{"formula": "AuPdPtNi", "sg": "No. 8", "xc": "EAM (force field)", "volume [Å³/atom]": 14.4}